Calculated properties

compound; symmetry; functional; magnetization M [Bohr magnetons per atom]
VPt3Se6Te2; P3m1, No. 156; r2SCAN+D3(BJ); 0.13
Fe5Cu2Ni; R-3m, No. 166; DFT (r2SCAN); 1.88